{"formula": "clean, distorted cubic TaN(100) surface", "case": "surface Ta atom (bonded to 5 N, and to As of the adsorbate; 0.6 Å below the adsorbate-free surface's top heavy atom; one of 2 alike) beside reacted AsH3 (split into AsH2 (on Ta) and H (on Ta)), at a coverage of 0.65/nm²", "xc": "r²SCAN+rVV10", "remark": "the thin slab distorts; the surface is metastable, as it has a lower form; other products may be lower", "minimum bond distance r_min(Ta–N) [Å]": 2.19, "largest bonded Ta–N distance [Å]": 2.36, "Ta–As(ads) bond length [Å]": 2.69}